DFT results

1. 1T-TiSeS (space group P3m1): r2SCAN+rVV10 avg. Bader charge (Ti) 1.78 e, avg. Bader charge (Se) -0.80 e, avg. Bader charge (S) -0.97 e
2. monoclinic CuH10C10P2O2I (space group C2, No. 5): r2SCAN+rVV10 avg. Bader charge (Cu) 0.35 e, avg. Bader charge (H) 0.18 e, avg. Bader charge (C) -0.20 e, avg. Bader charge (P) 1.38 e, avg. Bader charge (O) -1.17 e, avg. Bader charge (I) -0.50 e
3. trigonal SScY (space group P3m1, No. 156): r2SCAN meta-GGA avg. Bader charge (Y) 0.97 e, avg. Bader charge (Sc) 0.72 e, avg. Bader charge (S) -1.68 e
4. CeCd3 (space group Fm-3m): r2SCAN meta-GGA avg. Bader charge (Ce) 1.27 e, avg. Bader charge (Cd) -0.42 e
5. orthorhombic HfIr3Sc2 (space group Cmmm, No. 65): r2SCAN meta-GGA avg. Bader charge (Sc) 1.64 e, avg. Bader charge (Hf) 1.80 e, avg. Bader charge (Ir) -1.69 e
6. Mg6Au10Zn (space group P-31m): r2SCAN meta-GGA avg. Bader charge (Mg) 1.63 e, avg. Bader charge (Au) -1.01 e, avg. Bader charge (Zn) 0.36 e
7. La2Pd4AgP3 (space group P-4m2): r2SCAN meta-GGA avg. Bader charge (La) 1.66 e, avg. Bader charge (Pd) -0.38 e, avg. Bader charge (Ag) -0.06 e, avg. Bader charge (P) -0.59 e
8. Pu2Pt (space group Pnma): r2SCAN meta-GGA avg. Bader charge (Pu) 0.94 e, avg. Bader charge (Pt) -1.89 e
9. orthorhombic Bi2SrTe4 (space group Cmcm, No. 63): r2SCAN+rVV10 avg. Bader charge (Sr) 1.49 e, avg. Bader charge (Bi) 0.87 e, avg. Bader charge (Te) -0.81 e
10. NiPd3Si4 (space group P21/m): r2SCAN meta-GGA avg. Bader charge (Ni) -0.33 e, avg. Bader charge (Pd) -0.68 e, avg. Bader charge (Si) 0.59 e
11. GeBr2 (space group P21/c): r2SCAN+rVV10 avg. Bader charge (Ge) 1.00 e, avg. Bader charge (Br) -0.50 e
12. orthorhombic NiSY2 (space group Cmcm, No. 63): r2SCAN meta-GGA avg. Bader charge (Y) 1.62 e, avg. Bader charge (Ni) -1.54 e, avg. Bader charge (S) -1.70 e
13. monoclinic CrN3Sr (space group P21/m, No. 11): r2SCAN meta-GGA avg. Bader charge (Sr) 1.57 e, avg. Bader charge (Cr) 1.56 e, avg. Bader charge (N) -1.04 e
14. Li2LaAlO4 (space group I-42m): r2SCAN meta-GGA avg. Bader charge (Li) 0.89 e, avg. Bader charge (La) 2.13 e, avg. Bader charge (Al) 2.54 e, avg. Bader charge (O) -1.61 e
15. monoclinic SbSi2Ti8 (space group C2/m, No. 12): r2SCAN meta-GGA avg. Bader charge (Ti) 0.76 e, avg. Bader charge (Si) -2.18 e, avg. Bader charge (Sb) -1.69 e
16. monoclinic AsRh2Sr2 (space group C2/c, No. 15): r2SCAN meta-GGA avg. Bader charge (Sr) 1.30 e, avg. Bader charge (Rh) -1.00 e, avg. Bader charge (As) -0.60 e
17. rhombohedral Co2Fe3MnO24P6 (space group R3, No. 146): r2SCAN+U avg. Bader charge (Co) 1.67 e, avg. Bader charge (Mn) 2.14 e, avg. Bader charge (Fe) 2.06 e, avg. Bader charge (P) 3.90 e, avg. Bader charge (O) -1.46 e
18. SrCo4Sb12 (space group Im-3): r2SCAN meta-GGA avg. Bader charge (Sr) 1.38 e, avg. Bader charge (Co) -0.20 e, avg. Bader charge (Sb) -0.05 e
19. CsCdAmTe3 (space group Cmcm): r2SCAN+rVV10 avg. Bader charge (Cs) 0.78 e, avg. Bader charge (Cd) 0.48 e, avg. Bader charge (Am) 1.49 e, avg. Bader charge (Te) -0.92 e
20. orthorhombic LaMnSb3 (space group Pbcm, No. 57): r2SCAN+rVV10 avg. Bader charge (La) 1.49 e, avg. Bader charge (Mn) 0.57 e, avg. Bader charge (Sb) -0.69 e
21. tetragonal Ni2PdY3 (space group P4/mmm, No. 123): r2SCAN meta-GGA avg. Bader charge (Y) 1.54 e, avg. Bader charge (Ni) -1.53 e, avg. Bader charge (Pd) -1.57 e
22. tetragonal CoCu2Ni5 (space group I4/mmm, No. 139): r2SCAN meta-GGA avg. Bader charge (Co) 0.24 e, avg. Bader charge (Ni) -0.05 e, avg. Bader charge (Cu) 0.01 e
23. orthorhombic Pt2SiZr (space group Cmcm, No. 63): r2SCAN meta-GGA avg. Bader charge (Pt) -1.27 e, avg. Bader charge (Zr) 1.84 e, avg. Bader charge (Si) 0.70 e
24. monoclinic Ag5Mg (space group C2/m, No. 12): r2SCAN meta-GGA avg. Bader charge (Mg) 1.56 e, avg. Bader charge (Ag) -0.31 e
25. monoclinic Cs2Cu2PaS4 (space group C2/m, No. 12): r2SCAN+rVV10 avg. Bader charge (Cs) 0.77 e, avg. Bader charge (Cu) 0.47 e, avg. Bader charge (Pa) 2.12 e, avg. Bader charge (S) -1.15 e
26. TiIrCuZn (space group F-43m): r2SCAN meta-GGA avg. Bader charge (Ti) 1.51 e, avg. Bader charge (Ir) -1.58 e, avg. Bader charge (Cu) -0.22 e, avg. Bader charge (Zn) 0.29 e
27. trigonal CdCl6MgSn (space group P-31c, No. 163): r2SCAN+rVV10 avg. Bader charge (Mg) 1.74 e, avg. Bader charge (Cd) 1.23 e, avg. Bader charge (Sn) 1.40 e, avg. Bader charge (Cl) -0.73 e
28. trigonal CGeTiV (space group P-3m1, No. 164): r2SCAN meta-GGA avg. Bader charge (Ti) 1.52 e, avg. Bader charge (V) 1.28 e, avg. Bader charge (Ge) -0.90 e, avg. Bader charge (C) -1.91 e
29. monoclinic C18H8N4O2 (space group C2/m, No. 12): r2SCAN+rVV10 avg. Bader charge (C) 0.35 e, avg. Bader charge (H) 0.12 e, avg. Bader charge (O) -1.18 e, avg. Bader charge (N) -1.24 e
30. tetragonal AcHHgMg (space group P4/nmm, No. 129): r2SCAN meta-GGA avg. Bader charge (Ac) 1.75 e, avg. Bader charge (Mg) 1.30 e, avg. Bader charge (Hg) -2.31 e, avg. Bader charge (H) -0.75 e
31. hexagonal B2Co13Nd3 (space group P6/mmm, No. 191): r2SCAN meta-GGA avg. Bader charge (Nd) 1.45 e, avg. Bader charge (Co) -0.25 e, avg. Bader charge (B) -0.53 e
32. triclinic C12H15NO4 (space group P-1, No. 2): r2SCAN+rVV10 avg. Bader charge (C) 0.17 e, avg. Bader charge (H) 0.07 e, avg. Bader charge (O) -0.85 e, avg. Bader charge (N) 0.26 e